{"formula": "aluminum and tantalum co-doped ZrO2, monoclinic P21/c polymorph, 6.25% and 6.25% of cation sites respectively", "case": "in-plane lattice fixed to the polar phase's (001) plane at 0% biaxial strain, most stable orientation of this phase, one Zr28Al2Ta2O64 special quasirandom structure", "xc": "HSE06 on r2SCAN+rVV10 geometries", "remark": "not checked against measurements", "total energy difference with respect to the Pca2_1 ferroelectric film [meV per formula unit]": -38.4}